With PET-OMAD-S (machine-learned potential), we obtain for W11Ru [Immm] a bulk modulus of 297 GPa. Calculations on Ni7Sn [P-6m2] with AM05 yield a density of states within about 0.2 eV of the Fermi level of 1.576 states/eV per atom, a spin polarisation near the Fermi level of -59.71 % and a largest spin moment on one atom of 0.584 μB. With PET-MAD-S 1.6 (machine-learned potential), we obtain for ordered In0.75Ga0.25Sb [I-42m] (uniaxially strained by +2% along [110]) a volume of 33.7 Å³/atom. With MACE-MPA-0 (machine-learned potential), we obtain for CoPd [P3m1] a volume of 13.3 Å³/atom. Calculations on Hg2GeSiAs4 [P1] with r2SCAN meta-GGA yield a density of states within about 0.4 eV of the Fermi level of 0.201 states/eV per atom. With rev-vdW-DF2, we obtain for HfOBr2 [R3m] (pressurized to 0.5 GPa) a calculated smallest direct gap of 2.353 eV. With r2SCAN+D3(BJ), we obtain for Hf2Ti2SnS10 [C2/m] a calculated band gap of 0.69 eV. With DFT-LDA, we obtain for HfZrMoSe6 [R3] a density of states within about 0.2 eV of the Fermi level of 0.621 states/eV per atom, a largest spin moment on one atom of 0.000 μB and a spin polarisation near the Fermi level of 14.77 %. With rev-vdW-DF2, we obtain for Hf3VS8 [R-3m] a spin polarisation near the Fermi level of 76.33 %. Calculations on Rb4TaNb3N8 [P-4] (keeping the K4TaNb3N8 lattice) with HSE06 hybrid DFT yield an onset of strong absorption (10 per μm) of 3.415 eV, a reflectance at 589 nm of 19.08 %, a refractive index at 589 nm of 2.551, an extinction coefficient at 589 nm of 0.000, a refractive index at 193 nm of 2.138 and an extinction coefficient at 193 nm of 0.847. With DFT (PBEsol), we obtain for Pb3MgS4 [P4/mmm] a calculated band gap of 0.16 eV. With HSE06 hybrid DFT, we obtain for Sn3N4 (tin(IV) nitride) [Pnma] a volume of 12.6 Å³/atom. With SevenNet-l3i5 (machine-learned potential), we obtain for cubic ZrPt3 a shear modulus (Hill average) of 66.15 GPa, a Young's modulus (Hill average) of 180.5 GPa, an elastic constant C11 of 297.8 GPa, an elastic constant C12 of 183.1 GPa, an elastic constant C44 of 72.78 GPa and a Poisson's ratio (Hill average) of 0.364. Calculations on C6H18Cr2N12 [R-3] with optB86b-vdW yield a magnetic moment of 0.16 μB/atom. Calculations on Ca2IrZnC [P4/mmm] with r2SCAN meta-GGA yield a formation energy of -0.35 eV/atom. Calculations on Co5Al [P-62m] (pressurized to 4 GPa) with DFT (PBEsol) yield a magnetic moment of 1.09 μB/atom. Calculations on SrNiPb3 [I4mm] (keeping the SrNiGe3 lattice) with r2SCAN meta-GGA yield a calculated band gap of 0.00 eV. Calculations on C4H6O2 [Fdd2] (pressurized to 8 GPa) with rVV10 (remark: doubtful) yield a hole mass (harmonic mean over directions) of 1.679 m_e. With r2SCAN+rVV10, we obtain for hexagonal close-packed argon (pressurized to 2 GPa) an electron effective mass of 0.49 m_e. Measurements on Ar (solid, Fm-3m) at ambient pressure find an electron mass of 0.5 m_e (from Wannier series of Xe impurity, impurity exciton spectra). With r2SCAN+D3(BJ), we obtain for tetradymite-type Bi2Se2Te a hole mass (harmonic mean over directions) of 0.304 m_e and a median energy of the optical transitions of 2.483 eV. With MS0, we obtain for ordered PbS0.2Se0.8 [C2/m] (remark: doubtful: it includes the strain energy of another functional's geometry) a formation energy of -0.50 eV/atom. Calculations on Cs2ZnSnTeSe3 [Cm] with r2SCAN meta-GGA yield a hole mass (harmonic mean over directions) of 0.635 m_e. With r2SCAN meta-GGA, we obtain for BaTiAs2 [P6_3/mmc] a density of states within about 0.2 eV of the Fermi level of 0.237 states/eV per atom. Calculations on a sheet of TiS2 with r2SCAN meta-GGA yield an electron affinity of 5.75 eV. With DFT (PBEsol), we obtain for Hg8Ag [I4/mmm] (keeping the Au8Ag lattice) a density of states within about 0.2 eV of the Fermi level of 0.313 states/eV per atom. Calculations on Ti2Sn3S5Se5 [Cm] with TASK yield a calculated band gap of 0.76 eV. With HSE03, we obtain for Ir3GaGe2 [P6/mmm] a calculated band gap of 0.00 eV. Calculations on C2H5PO2 [P1] (pressurized to 4 GPa) with DFT-LDA yield a calculated smallest direct gap of 3.780 eV. With DFT (PBEsol), we obtain for Mg2Cd3AuCu2 [C222] (remark: without LO-TO splitting) a highest zone-center phonon of 274 cm-1. Calculations on Ni2AgSn [Ama2] (pressurized to 8 GPa) with HSE06 hybrid DFT yield a calculated band gap of 0.00 eV. With PBEsol+D3(BJ), we obtain for AlAsSiS [P3m1] (biaxially strained by +1% in the (0001) plane) a hole mass (harmonic mean over directions) of 0.326 m_e, a median energy of the optical transitions of 4.363 eV, an energy relative to the unstrained cell of 1.798 meV/atom and a mean in-plane stress, positive in tension of 1.394 GPa. Calculations on Pb4Mg2Se5Te [P-3m1] (+2.4% biaxial strain in the (11-20) plane, other dimensions held) with HSE06 hybrid DFT yield a calculated band gap of 0.87 eV.